HSE06 predicts that Zn on Ga's site in α-Ga2O3 in R-3c (charge +1, 2 unpaired electrons) has an on-site IFC of Zn (softest axis) of 9.4 eV/Å², a middle eigenvalue of the on-site force-constant matrix of Zn of 13.9 eV/Å² and a Zn self-force constant along the stiffest principal axis of 15.5 eV/Å².